formula  symmetry  method  result
K3MnF6  P21/c  r2SCAN+U  conduction-band effective mass along b 9.5 m_e; electron effective mass me* along the a direction 11 m_e
TaNb6Sn  Pm-3  r²SCAN  main component Vzz of the EFG tensor at Ta 0.00 ×10²¹ V/m²; main component Vzz of the EFG tensor at Nb -11.1 ×10²¹ V/m²; ηQ(Nb) 0.87; absolute value of eQV_zz/h at the niobium nucleus 86.1 MHz; highest zero-field quadrupole resonance frequency of the Nb nuclei 13.4 MHz; main component Vzz of the EFG tensor at Sn 0.00 ×10²¹ V/m²
AgNiInF6  P-31c  r2SCAN+U  mean Bader atomic volume of silver 20.4 Å^3; mean Bader atomic volume of nickel 8.9 Å^3; mean Bader atomic volume of indium 11.5 Å^3; mean Bader atomic volume of fluorine 14.9 Å^3
Sc2AgSn3  C2/c  r²SCAN  unscreened plasma energy of the conduction electrons 2.90 eV; lowest principal unscreened plasma frequency 2.44 eV; position of the lowest plasmon resonance 14.21 eV; −ε′/ε″ (633 nm) 0.11; percentage of solar radiation absorbed by an opaque slab 38 %; VLT (10 nm film) 18 %
Rb2HgPo  Fm-3m  r2SCAN+rVV10  per-atom electron population of the occupied Rb(4p) states 6.0; occupied Rb 4p band center relative to the valence band maximum -11.13 eV; per-atom electron population of the occupied Hg(5d) states 10; occupied Hg 5d band center relative to the valence band maximum -6.37 eV; per-atom electron population of the occupied Po(6p) states 5.3; occupied Po 6p band center relative to the valence band maximum -0.46 eV
PtAg2Zn5  I4/mmm  r²SCAN  stiffness matrix element C11 167 GPa; stiffness matrix element C12 89.1 GPa; stiffness matrix element C13 118 GPa; stiffness matrix element C33 134 GPa; stiffness matrix element C44 65.3 GPa; stiffness matrix element C66 42.9 GPa
Ag8ZnGa2  C2/m  r²SCAN  g(EF) 0.24 per eV per atom
SrZrCu4Al2  P-6m2  r²SCAN  σ_abs/V for a small spherical nanoparticle in water at λ = 400–700 nm 18 μm²/μm³; σ_abs/V for a small spherical nanoparticle in water at λ = 700–1350 nm 7.1 μm²/μm³